| Compound | Space group | Functional | Volume per atom [Å3/atom] |
|---|---|---|---|
| Ga$_2$In$_2$SSe$_3$ | P3m1 | PET-OMat-S+D3(BJ) (machine-learned potential) | 26.1 |